A (0001) slab of PtAg₆ (No. 166) was studied in r2SCAN, where its γ_surf equals 1.1 J/m^2.
Within r2SCAN+rVV10, Lu₃Si₄ (No. 63) is found to have an atomic volume of 19 Å³ per atom.
ErCuS2 (Pnma) was studied in HSE06 (remark: 4f levels left out), where its computed smallest valence-to-conduction band separation at the same k-point equals 2.72 eV and its computed band gap with SOC equals 2.61 eV.
Within r2SCAN, Y₂GaGe₂ (No. 71) is found to have an E_form of -0.8 eV atom⁻¹.